DFT results

amorphous SiO2 surface bearing 4.1 OH groups per nm², reaction [CH2O3S]H* + RuO4 → [CH2O3S]ORuO2(OH)* at a full inhibitor layer of methanesulfonic acid (bound by MeSO3H + OH* → CH3SO3* + H2O; 3.4 per nm²), less one molecule per cell,, in-plane cell area 1.45 nm², pressure of the gas 10 Pa by transition-state theory on rev-vdW-DF2//r2SCAN+rVV10 (remark: not checked against measurements; an unconfirmed saddle; one patch of a glass that a learned potential made; the slab has a lower form; with estimated vibrations) → log10 of the site-normalized net reaction rate in s⁻¹ at 150 °C, with competing channels neglected -11.3, log10 of the site-normalized net reaction rate in s⁻¹ at 250 °C, with competing channels neglected -9.2, log10 of the site-normalized net reaction rate in s⁻¹ at 350 °C, with competing channels neglected -8.6
amorphous Si3N4 with 4.3 NH2 and 4.3 NH per nm², reaction [C4H7O2]* + MoCl5 → Cl* + [C4H7O2]MoCl4 at a full inhibitor layer of butanoic acid (bound by nPrCOOH + NH2* → C4H7O2* + NH3; 4.3 per nm²), less one molecule per cell,, 1.16 nm² cell, gas at 10 Pa by transition-state theory on HSE06-D3(BJ)//r2SCAN+rVV10 (remark: not checked against measurements; an unconfirmed saddle; its edge-sharing tetrahedra may be unusually reactive; one patch of a glass that a learned potential made; the separated products may be too high; the slab has a lower form; with estimated vibrations) → log10 of the site-normalized net reaction rate in s⁻¹ at 250 °C, with competing channels neglected -14.7, log10 of the site-normalized net reaction rate in s⁻¹ at 400 °C, with competing channels neglected -11.9, log10 of the site-normalized net reaction rate in s⁻¹ at 550 °C, with competing channels neglected -10.1
clean Ru(0001) surface, reaction [C5H6O2]H* + Hf(NEtMe)4 → [C5H6O2]Hf(NEtMe)3* + HNEtMe (Hf(NEtMe)4 = tetrakis(ethylmethylamido)hafnium) at a full inhibitor layer of acetylacetone (enol) (bound by Hacac → C5H7O2* + ½ H2; 2.5 per nm²), in-plane cell area 1.57 nm², pressure of the gas 10 Pa by transition-state theory on optB88-vdW//r2SCAN+rVV10 (remark: not checked against measurements; the top may be a constrained point on the way into the layer; with estimated vibrations) → log10 of the site-normalized net reaction rate in s⁻¹ at 150 °C, with competing channels neglected 2.7, log10 of the site-normalized net reaction rate in s⁻¹ at 250 °C, with competing channels neglected 0.9, log10 of the site-normalized net reaction rate in s⁻¹ at 350 °C, with competing channels neglected -0.3
amorphous HfO2 with 6.7 OH per nm², reaction O-H* + Hf(MeCp)2Me2 → O-Hf(MeCp)Me2* + MeCpH (Hf(MeCp)2Me2 = dimethylbis(methylcyclopentadienyl)hafnium) at a full inhibitor layer of aniline (bound by aniline + OH* → C6H6N* + H2O; 4.2 per nm²), less one molecule per cell,, 1.19 nm² cell, gas at 10 Pa by transition-state theory on ωB97M-V//r2SCAN+rVV10 (remark: not checked against measurements; a surface atom is drawn up, over an unknown barrier; an unconfirmed saddle; one patch of a glass that a learned potential made; with estimated vibrations) → log10 of the site-normalized net reaction rate in s⁻¹ at 150 °C, with competing channels neglected -28.9, log10 of the site-normalized net reaction rate in s⁻¹ at 250 °C, with competing channels neglected -23.9, log10 of the site-normalized net reaction rate in s⁻¹ at 350 °C, with competing channels neglected -20.5
clean W(110) surface, reaction SiMe3(NHSiMe3) → Si2C5H16N* + CH3* (SiMe3(NHSiMe3) = hexamethyldisilazane), in-plane cell area 1.13 nm², pressure of the gas 10 Pa by transition-state theory on optB88-vdW//r2SCAN+rVV10 (remark: r2SCAN+rVV10 missed its lab check on sticking probabilities; the product can fall back, so it assumes a further step that takes 1 s; with estimated vibrations) → log10 of the site-normalized net reaction rate in s⁻¹ at 150 °C, with competing channels neglected -0.8, log10 of the site-normalized net reaction rate in s⁻¹ at 250 °C, with competing channels neglected -1.3, log10 of the site-normalized net reaction rate in s⁻¹ at 350 °C, with competing channels neglected -2.4, log10 of the site-normalized net reaction rate in s⁻¹ at 450 °C, with competing channels neglected -4.2
amorphous Ta2O5 surface bearing 4.7 OH groups per nm², reaction O-H* + HfCl4 → O-HfCl3* + HCl at a full inhibitor layer of (dimethylamino)trimethylsilane (bound by SiMe3(NMe2) + H* → SiC3H9* + C2H7N; 3.9 per nm²), in-plane cell area 1.27 nm², pressure of the gas 10 Pa by transition-state theory on r2SCAN+rVV10 (remark: not checked against measurements; a higher saddle may lie on the way; an unconfirmed saddle; one patch of a glass that a learned potential made; the slab has a lower form; with estimated vibrations) → log10 of the site-normalized net reaction rate in s⁻¹ at 150 °C, with competing channels neglected -29.2, log10 of the site-normalized net reaction rate in s⁻¹ at 250 °C, with competing channels neglected -23.7, log10 of the site-normalized net reaction rate in s⁻¹ at 350 °C, with competing channels neglected -20.0
amorphous Al2O3 with 7.2 OH per nm², reaction [C8H17S]* + Mo(CO)6 → [C8H17S]Mo(CO)5* + CO at a full inhibitor layer of 1-octanethiol (bound by OctSH + OH* → C8H17S* + H2O; 4.5 per nm²), 1.11 nm² cell, gas at 10 Pa by transition-state theory on optB88-vdW//r2SCAN+rVV10 (remark: not checked against measurements; a higher saddle may lie on the way; an unconfirmed saddle; one patch of a glass that a learned potential made; the separated products may be too high; the slab has a lower form; with estimated vibrations) → log10 of the site-normalized net reaction rate in s⁻¹ at 150 °C, with competing channels neglected -26.0, log10 of the site-normalized net reaction rate in s⁻¹ at 250 °C, with competing channels neglected -21.0, log10 of the site-normalized net reaction rate in s⁻¹ at 350 °C, with competing channels neglected -17.6
H/Si(100)-(2×1) at one H per dimer atom, reaction BCl3 → BCl2* + Cl* (opening one of the surface's Si-Si bonds), in-plane cell area 1.18 nm², pressure of the gas 10 Pa by transition-state theory on r2SCAN+rVV10 (remark: this method missed its lab check on sticking probabilities; with estimated vibrations) → log10 of the site-normalized net reaction rate in s⁻¹ at 150 °C, with competing channels neglected -20.4, log10 of the site-normalized net reaction rate in s⁻¹ at 250 °C, with competing channels neglected -16.5, log10 of the site-normalized net reaction rate in s⁻¹ at 350 °C, with competing channels neglected -13.8, log10 of the site-normalized net reaction rate in s⁻¹ at 450 °C, with competing channels neglected -12.1